Computed values

When conduction electrons in rhombohedral Cd4 Mg1 Te5 (R3m, #160) is calculated with r²SCAN with spin–orbit coupling, the (S²σ/τ)_max at T = 300 K is 1.3 ×10¹⁰ W/(m K² s), the (S²σ/τ)_max at T = 600 K is 3.5 ×10¹⁰ W/(m K² s) and the (S²σ/τ)_max at T = 900 K is 6.1 ×10¹⁰ W/(m K² s).
We ran DFT (r2SCAN) on an oxygen divacancy (V_O–V_O) in rhombohedral LaAlO3 (R-3c, #167) and found that its trap level E_t − E_v (4+/2+) is 2.61 eV, its trap level E_t − E_v (2+/+) is 2.83 eV and its trap level E_t − E_v (+/0) is 3.19 eV.
When a lead-on-tin antisite (Pb_Sn) in rhombohedral Pb1 Sn1 Te2 (R3m, #160) (in the growth that favours it most) is calculated with r²SCAN+rVV10 with HSE06 band edges (remark: further charges may be stable), the formation energy in the 0 charge state with the Fermi level at the valence band maximum is 0.01 eV.
We ran r²SCAN with spin–orbit coupling on tetragonal Al4 Cr1 Fe1 (P4/mmm, #123) and found that its μ_orb of Cr (spins ∥ c) is 0.003 μB, its μ_orb of Fe (spins ∥ c) is 0.026 μB, its orbital magnetic moment of chromium with spins along the a axis is 0.005 μB and its orbital magnetic moment of iron with spins along the a axis is 0.025 μB.
We ran r²SCAN with spin–orbit coupling on Ba2PbUO6 (Fm-3m) (remark: The undoped crystal's own electrons and holes change the coefficient by 10 μV/K or more up to 10¹⁹ per cm³ at 600 K and up to 10²⁰ at 900 K, and the second set's often at heavier doping and lower temperature too. Those values, of which some even have their sign reversed, hang on the gap, and on giving electrons and holes the same relaxation time. r2SCAN usually makes a gap too narrow. HSE06 gives these bands a gap of 2.46 eV; The electrons are so heavy that they may hop rather than move in bands, which the calculation assumes) and found that its Seebeck coefficient S of the undoped material at 600 K is 1011 uV/K.
We ran DFT (r2SCAN) on rhombohedral Al2 Ca1 O7 Sb2 (R32, #155) and found that its Ca root mean square displacement (1D RMSD) at 298 K is 0.094 Å, its Al root mean square displacement (1D RMSD) at 298 K is 0.085 Å, its Sb root mean square displacement (1D RMSD) at 298 K is 0.087 Å and its O root mean square displacement (1D RMSD) at 298 K is 0.106 Å.
We ran r²SCAN with spin–orbit coupling on monoclinic Cl5 Cu1 Tl1 V1 (C2/c, #15) and found that its magneto-crystalline anisotropy energy density K_MCA is 0.055 MJ/m³ and its E_MAE is 0.065 meV per magnetic atom.
We ran r²SCAN with spin–orbit coupling on hexagonal Cr1 Rh6 W1 (P-6m2, #187) and found that its μ_orb of Cr (spins ∥ c) is 0.021 μB and its orbital magnetic moment of chromium with spins along the a axis is 0.006 μB.
We ran DFT (r2SCAN) on tetragonal Ag2 Ca1 Ge2 (I4/mmm, #139) and found that its lowest plasmon excitation energy is 11.99 eV and its hyperbolic window width is 0.00 eV.
We ran r²SCAN with spin–orbit coupling on trigonal As4 Ca3 Cu2 Zn2 (P-3m1, #164) (remark: The undoped crystal's own electrons and holes change the coefficient by 10 μV/K or more up to 10¹⁸ per cm³ at 300 K, up to 10¹⁹ at 600 K and up to 10²⁰ at 900 K, and the second set's often at heavier doping and lower temperature too. Those values hang on the gap, and on giving electrons and holes the same relaxation time. r2SCAN usually makes a gap too narrow. HSE06 gives these bands a gap of 0.61 eV) and found that its S_undoped(300 K) with DOS scattering is 4 uV/K.
When rhombohedral C3 Lu2 N6 (R-3c, #167) (at 300 K) is calculated with DFT (r2SCAN), the lattice thermal conductivity along the c axis within a single 100 nm grain is 4.9 W/mK.
When cadmium-site dysprosium (Dy_Cd) in cubic Cd7 Mg1 Te8 (F-43m, #216) (site 4b at 0.5 0.5 0.5, in the growth that favours it most) is calculated with r²SCAN+rVV10 with HSE06 band edges (remark: further charges may be stable), the formation energy in the -1 charge state with the Fermi level at the valence band maximum is 4.08 eV.